First-principles data

[r2SCAN+rVV10] porous organosilica glass (SiCOH) with Me/Si = 2/3 (simulation cell: Si27C18O45H54), one NH3 molecule, static structure, most stable location in one simulation box, center-to-nearest-atom distance in undisturbed glass: 2.67 Å, shortest H···H contact: 2.64 Å (remark: the glass is a bond-switching model): harmonic wavenumber of the guest with the glass held still (7th highest mode) = 230 cm-1, harmonic wavenumber of the guest with the glass held still (8th highest mode) = 220 cm-1, harmonic wavenumber of the guest with the glass held still (9th highest mode) = 180 cm-1, harmonic wavenumber of the guest with the glass held still (10th highest mode) = 110 cm-1, harmonic wavenumber of the guest with the glass held still (11th highest mode) = 70 cm-1
[r2SCAN+rVV10] Si42C10O64 model of amorphous silicon oxycarbide containing 9 at.% carbon and no hydrogen, one NO molecule, at the transition state in the bottleneck of one simulation cell, centered 2.82 Å from the nearest atom of the unperturbed glass, shortest contact N···O 2.87 Å (remark: the glass is a bond-switching model; the search can miss sites where the gas takes an electron or reacts; what the saddle joins is unconfirmed; the top is approximate, as no saddle converged): harmonic wavenumber of the guest with the glass held still (highest mode) = 1980 cm-1, harmonic wavenumber of the guest with the glass held still (2nd highest mode) = 140 cm-1, harmonic wavenumber of the guest with the glass held still (3rd highest mode) = 110 cm-1, harmonic wavenumber of the guest with the glass held still (4th highest mode) = 80 cm-1, harmonic wavenumber of the guest with the glass held still (5th highest mode) = 70 cm-1
[r2SCAN+rVV10] densified amorphous SiO2, one H2O molecule, at one cell's bottleneck, in a ring of 10 Si and 10 O atoms, centred 1.91 Å from the nearest atom of the undisturbed glass, closest contact H to O 1.69 Å, at the transition state (remark: the glass is a bond-switching model): harmonic wavenumber of the guest with the glass held still (7th highest mode) = 360 cm-1, harmonic wavenumber of the guest with the glass held still (8th highest mode) = 290 cm-1
[r2SCAN+rVV10] amorphous SiC:H with a hydrogen content of 42 at.% (simulation cell Si40C44H60), one N2 molecule, at the transition state in the bottleneck of one simulation cell, centered 1.63 Å from the nearest atom of the unperturbed glass, shortest contact N···H 2.06 Å (remark: the glass is a bond-switching model; the top is approximate, as no saddle converged): harmonic wavenumber of the guest with the glass held still (highest mode) = 2470 cm-1, harmonic wavenumber of the guest with the glass held still (2nd highest mode) = 300 cm-1, harmonic wavenumber of the guest with the glass held still (3rd highest mode) = 230 cm-1, harmonic wavenumber of the guest with the glass held still (4th highest mode) = 180 cm-1, harmonic wavenumber of the guest with the glass held still (5th highest mode) = 160 cm-1